First-principles data

Al2O3 (space group R-3c), corundum-type structure, in shear on (0001) along [1-100], other stresses relaxed by RPBE => true shear stress at a shear strain of 1.4% 1.66 GPa, true shear stress at a shear strain of 3.5% 4.08 GPa, true shear stress at a shear strain of 7% 7.78 GPa, true shear stress at a shear strain of 10.5% 10.8 GPa, true shear stress at a shear strain of 14% 12.6 GPa, true shear stress at a shear strain of 16.3% 12.9 GPa
Lu,Nb-codoped polar orthorhombic HfO2 (Pca2₁) with 3.12% Lu and 3.12% Nb on the cation sites, cell and ions relaxed to zero stress, single Hf30LuNbO64 SQS cell, single-domain state, 1 along the long axis, 3 along P measured from the fluorite phase by PBEsol (remark: not checked against measurements) => C11 384 GPa, C22 394 GPa, C33 384 GPa, C23 130 GPa, C13 116 GPa, C12 150 GPa
undercoordinated C site (three Si neighbors, one dangling bond) to which H has been added near the boundary between Al2O3 and 4H-SiC(0001), depth 1.1 Å in the 4H-SiC, Al2O3 on C-face (000-1), interface 2 by HSE06 (remark: one site in one model; a lower structure may be missing; this method missed its lab check) => Eb(H) at constant q = 0 (vs. free H atom, Eb > 0 means bound) 4.21 eV, Eb(H) (free-atom reference, EF = EV of 4H-SiC, positive if bound) 4.21 eV, Eb vs. free H atom (EF = Ev + Eg/2 in 4H-SiC, > 0 if bound) 3.91 eV, Eb vs. free H atom (EF = Ec of 4H-SiC, > 0 if bound) 2.34 eV
a free-standing (011) film of 4 cation layers cut from polar orthorhombic (Pca21) Hf0.5Zr0.5O2, polar axis c, Hf and Zr in alternate planes, bare by r2SCAN+rVV10 (remark: not checked against measurements; it may have no barrier to the lower form; only metastable) => layer-averaged bond length for cation layer 1 (layer 1 at the positive polar face) 2.042 angstrom, layer-averaged bond length for cation layer 2 (layer 1 at the positive polar face) 2.116 angstrom, layer-averaged bond length for cation layer 3 (layer 1 at the positive polar face) 2.121 angstrom, layer-averaged bond length for cation layer 4 (layer 1 at the positive polar face) 2.084 angstrom
O vacancy near the amorphous SiO2/amorphous InGaZnO4 interface (model 2), a-InGaZnO4 side of interface 2, d = 0.5 Å by HSE06 (remark: one site in one model; one charge is only metastable; the defect moves or rebonds away from this site; a lower structure may be missing; this method missed its lab check) => thermodynamic charge-state transition energy (+2/+1) measured from the valence band top of amorphous InGaZnO4 4.51 eV
one Cl atom replacing one O atom in a-InGaZnO4 cooled at a rate of 270 K ps⁻¹ by HSE06 (remark: a learned potential made the glass; not checked against measurements; some of its traps are shallow in r2SCAN, and may ionise in a larger cell) => standard deviation over sites of the Fermi level at which charge states +1 and -1 have equal formation energy 0.17 eV
clean copper (111) surface, reaction [C6H6N]* + Hf(OtBu)4 → OtBu* + [C6H6N]Hf(OtBu)3 (Hf(OtBu)4 = tetrakis(tert-butoxo)hafnium) at a full inhibitor layer of aniline (bound by aniline → C6H6N* + ½ H2; 5.4 per nm²), lateral cell area 1.48 nm², under 10 Pa of gas by transition-state theory on optB88-vdW//r2SCAN+rVV10 (remark: not checked against measurements; a surface atom is drawn up, over an unknown barrier; an inhibitor lifts off the surface, over an unknown barrier; an unconfirmed saddle; with estimated vibrations) => log10 of the net rate per site in s⁻¹ at 150 °C, for this reaction in the absence of competing ones -19.9, log10 of the net rate per site in s⁻¹ at 250 °C, for this reaction in the absence of competing ones -17.8, log10 of the net rate per site in s⁻¹ at 350 °C, for this reaction in the absence of competing ones -14.8
dried a-SiO2 with strained, exposed Si atoms and 1.4 free OH groups per nm², N atom (in C4H12NSi; bonded to 2 C and Si; accepting an H bond from O) of reacted SiH2(NEt2)2 (split into C4H12NSi (on O) and C4H10N (on Si)), adsorbate coverage of 0.69 per nm² by r2SCAN on r2SCAN+rVV10 geometries (remark: one small patch, and a learned potential made the glass; the surface is metastable, as it has a lower form; other products may be lower) => ground-state Bader charge of N -1.53 e, N Bader charge (core-hole state, incl. hole charge) -1.32 e, number of electrons gained by the adsorbate on core-hole formation from Bader analysis, which overestimates the charge transfer 0.13
hexagonal tin tantalum sulfide (SnTa3S6) (space group P63/mcm), structure optimized with r2SCAN by HSE06 => ρλ along the a axis at constant λ 26.0 ×10⁻¹⁶ Ω m², (ρ₀λ)_c, constant mean free path 517 ×10⁻¹⁶ Ω m², constant-mean-free-path ρλ (harmonic mean over the three principal axes) 38.0 ×10⁻¹⁶ Ω m²
gas-phase reaction SnH3(OMe) → SnH2(OMe) + H by ωB97M(2)//PBE0-D3(BJ) => DH_298 (bond dissociation enthalpy) 311.9 kJ mol⁻¹
clean TiN(100) slab versus an a-Si3N4 slab with mixed termination (4.3 NH2 + 4.3 NH per nm²), initial uptake of RuO4 after the inhibitor trimethoxy(phenyl)silane (100 Pa; a layer with a one-molecule gap in each cell wherever it stays), precursor gas at 10 Pa by transition-state theory on r2SCAN+rVV10 (no better than guessing on published processes) (remark: this method missed its lab check on sticking probabilities; first steps on ideal surfaces, not a film's selectivity; one patch of a glass that a learned potential made; the limits are for a further step that takes 1 s or no time; the slab has a lower form; this approach missed its lab check on selectivity; uptake on TiN(100) may be too high) => log₁₀ of uptake rate on TiN(100) over Si3N4 (lower limit, 150 °C) 7.5, log₁₀ of uptake rate on TiN(100) over Si3N4 (lower limit, 250 °C) 6.9, log₁₀ of uptake rate on TiN(100) over Si3N4 (lower limit, 350 °C) 6.4, upper bound on log10(r_TiN(100)/r_Si3N4) at 150 °C 10.4, upper bound on log10(r_TiN(100)/r_Si3N4) at 250 °C 9.2, upper bound on log10(r_TiN(100)/r_Si3N4) at 350 °C 8.4
the reaction Hacac* → acac* + H* on Mo(110), Hacac: acetylacetone (enol), acac: acetylacetonate by r2SCAN+rVV10//rev-vdW-DF2 (remark: the same calculation in rev-vdW-DF2 missed its lab check) => intrinsic activation energy of the surface step, from the adsorbed reactant 0.63 eV, transition-state energy relative to the gas-phase reactant -2.30 eV
reaction Ta((CH3)3CNH2)N* → TaN* + (CH3)3CNH2* on N-terminated ε-TaN(10-11) by optB88-vdW//rev-vdW-DF2 (remark: the same calculation in rev-vdW-DF2 missed its lab check) => intrinsic activation energy of the surface step, from the adsorbed reactant 1.70 eV
gaseous InBr3(py)⁺, doublet, cation of: tribromo(pyridine)indium by ωB97X-D3(BJ) => max. Hirshfeld spin on any one Br atom 0.50, Hirshfeld spin population on the pyridine ligand 0.00
gas-phase reaction GeH3Et → GeH3 + Et by CCSD(T)//PBE0-D3(BJ) => DH_298 (bond dissociation enthalpy) 313.9 kJ mol⁻¹
SiHF3* dissociation to SiHF2* + F* at the (211) surface of iridium by RPBE//rev-vdW-DF2 (remark: it probably has a faster way to split; DFT didn't follow the whole path) => transition-state energy relative to the gas-phase reactant 1.15 eV